Calculated properties

Within r2SCAN, an In atom (bonded to 5 O; 3.48 Å from the defect) at interstitial H (charge +1; as a hydroxyl; nearest metals In at 2.7 Å, In at 2.7 Å, In at 2.8 Å, Ga at 3.1 Å and In at 3.5 Å) in amorphous ternary oxide containing indium and gallium in a mole ratio of 3 to 1 (remark: not checked against measurements; a learned potential made the glass; without the cell's charged background, about 0.2 eV higher per unit of positive charge; with the core hole its sign may differ) is found to have an initial-state In 1s core-level shift (CLS) from the mean In binding energy in the defect-free film of 0.19 eV and a ΔE_B(In 1s, initial state) with respect to the same site in the defect-free cell of 0.01 eV.

An O atom (bonded to 1 In and 2 Ga; 3.00 Å from the defect) at an O vacancy holding two H (charge 0; as two H on metals; the missing O was bonded to 1 Ga and 3 Zn; nearest metals Zn at 1.9 Å, Zn at 2.0 Å, Zn at 2.5 Å, Ga at 3.2 Å and Zn at 3.3 Å) in amorphous oxide with a metal composition of In:Ga:Zn = 2:1:3 was studied in r2SCAN (remark: not checked against measurements; a learned potential made the glass; with the core hole its sign may differ), where its initial-state O 1s core-level shift (CLS) from the mean O binding energy in the defect-free film equals -0.11 eV and its ΔE_B(O 1s, initial state) with respect to the same site in the defect-free cell equals -0.21 eV.

Migration of the As_P–V_P pair in 3C-GaP (path: the lowest for long-range travel, charge +1) was studied in HSE06 (remark: not checked against measurements), where its lowest principal component of the activation elastic dipole tensor, transition state minus the orientation average of the ground state (positive if the crystal expands) equals -7.8 eV, its intermediate principal component of the activation elastic dipole, saddle point minus orientation-averaged ground state (positive if it expands the crystal) equals -0.9 eV and its highest principal value of the activation elastic dipole tensor (saddle point minus orientation-averaged ground state, positive for expansion) equals 16.0 eV.

substitutional H on the Si site 0.6 Å below the Ni-terminated δ-Ni2Si(100) surface (axes b < a < c, H sits at the side of the vacancy, whose formation is included) was studied in r2SCAN+rVV10 on rescaled rev-vdW-DF2 geometries (remark: the same calculation in rev-vdW-DF2 missed its lab check on pure metals; the clean slab may be magnetic), where its substitution energy of H for Si, H from gaseous ½ H2, Si returned to solid Si equals 2.27 eV.

interstitial H near the orthorhombic HfO2(100)/amorphous SiO2 interface (1.5 Å into the amorphous SiO2 from interface 2, bonded to 1 O at charge +1, bonded to 1 Hf + 1 Si at charge -1, Fermi level at the VBM of orthorhombic HfO2, against H2 molecules) was studied in r2SCAN (remark: one site in one model; the H stays a proton, with its electrons on the stack's own atoms; not checked against measurements), where its defect formation energy in charge state 0 equals 1.89 eV.

Within HSE06 (relaxed in HSE06) + transition-state theory with r2SCAN prefactors, interstitial H in amorphous In2O3 (in cells of 150 atoms) (mean over samples) (remark: a learned potential made the glass; the activation energy is too high, to judge by measurements on In-Ga-Zn oxides) is found to have a lg(D / cm² s⁻¹) at 100 °C for q = +1 of -18.3, a lg(D / cm² s⁻¹) at 200 °C for q = +1 of -14.7, a lg(D / cm² s⁻¹) at 300 °C for q = +1 of -12.3 and a lg(D / cm² s⁻¹) at 400 °C for q = +1 of -10.7.

bond scission in a free ZrF4(NH3) molecule to form ZrF4 and NH3 was studied in CCSD(T)//ωB97X-D3(BJ) (remark: not checked against measurements), where its 0 K bond dissociation energy equals 0.97 eV.

HBr-mediated Al–Sb bond scission in the AlSb model cluster AlCl2(H2O)-SbH2 in water (3 further explicit waters, etchant at 1 mol/L, its parts already together, direct path with no adduct) was studied in ωB97M-V/SMD//B3LYP-D4 (remark: this method missed its lab check; includes the metal's uptake of water; the metal may hold too few waters), where its ΔE_el(separated reactants → reactant complex) equals -46.0 kJ/mol, its E(TS1) − E(separated reactants), H transfer equals 3.5 kJ/mol, its electronic energy of the intermediate relative to the separated reactants (with the bond whole and no new group other than water on the metal) equals -117.8 kJ/mol, its electronic energy of the second transition state relative to the separated reactants (Al-Br forms and Al-Sb breaks) equals -66.6 kJ/mol and its E_el(product complex) − E_el(separated reactants) equals -108.2 kJ/mol.

The N_As-H_i complex in zinc-blende GaAs [F-43m, #216] (charge 0, spin 1/2, about C3v symmetry, nucleus: Ga with 4 As at 2.44 to 2.45 Å, 3.9 Å from the atom with the most spin, mean of 3 alike) was studied in PBEsol on HSE06 geometries, where its N↑ − N↓ in the atom's Voronoi cell equals 0.025 electrons.

The reaction O-H* + VCl4 → O-VCl3* + HCl (first ligand exchange) on hydroxylated monoclinic HfO2(-111), with 2.3 terminal OH and 2.3 bridging OH per nm² (1.31 nm² cell) was studied in RPBE//r2SCAN+rVV10 (remark: r2SCAN+rVV10 missed its lab check on barriers; a higher saddle may lie on the way; a lower path may exist; no saddle was found; other bonds change too), where its activation energy from the start of the reaction path equals 0.56 eV.

Within G0W0@ωB97X-D3(BJ)//ωB97X-D3(BJ), gaseous ZnH(tBu) (name: (tert-butyl)hydridozinc) (remark: not checked against measurements) is found to have a binding energy of occupied level 2, counted from the highest, with levels of like energy grouped of 11.6 eV, a binding energy of occupied level 3, counted from the highest, with levels of like energy grouped of 11.7 eV, a binding energy of occupied level 4, counted from the highest, with levels of like energy grouped of 13.1 eV, a binding energy of occupied level 5, counted from the highest, with levels of like energy grouped of 13.5 eV, a binding energy of occupied level 6, counted from the highest, with levels of like energy grouped of 14.9 eV and a binding energy of occupied level 7, counted from the highest, with levels of like energy grouped of 15.4 eV.

Within r2SCAN+rVV10, a neutral P atom on N's site in bare AlN(0001) with a (2×2) Al adatom reconstruction (1.00 nm² cell) (remark: this method missed its lab check; includes a rearrangement of the surface) is found to have a segregation energy from the sixth atomic layer to the fourth atomic layer (negative if favourable) of -0.62 eV.